Simulation summary

1. Ta3Se4S2, 2D sheet: SCAN DOS within ~0.2 eV of E_F 0.491 states/eV per atom
2. PtPbCSn in P3m1: LDA DOS within ~0.2 eV of E_F 0.498 states/eV per atom
3. CuOsZr2 in P4/mmm, -0.8% uniaxial strain along [110]: PBE (remark: doubtful: the differences between the cells may be largely numerical noise or rounding) DOS within ~0.2 eV of E_F 0.804 states/eV per atom, average electron speed at the Fermi level 3.233 10⁵ m/s
4. VPF in Cmmm, on the lattice of NbPF: PBE DOS within ~0.2 eV of E_F 0.469 states/eV per atom, spin polarization near the Fermi level 49.87 %, maximum spin magnetic moment on a single atom 1.768 Bohr magnetons
5. Ti3HfSi4 in Pmmm: WC DOS within ~0.2 eV of E_F 0.539 states/eV per atom
6. ZnSnSeTe in Pm: rVV10 DOS within ~0.2 eV of E_F 0.136 states/eV per atom
7. Lu in P63/mmc: WC DOS within ~0.2 eV of E_F 1.632 states/eV per atom, average electron speed at the Fermi level 3.104 10⁵ m/s
8. Sr2TiNbO6 in P4/mmm, +2.4% uniaxial strain along [110]: LAK DOS within ~0.2 eV of E_F 0.209 states/eV per atom